Computed values

Crystal & Case & Functional & Shortest bond from adsorbate Ni to surface Cu [Å] \\
\hline
bis(N,N'-diisopropylacetamidinato)nickel adsorbed on bare Cu(111) & 0.67 intact molecules per nm² & rev-vdW-DF2 & 2.41 \\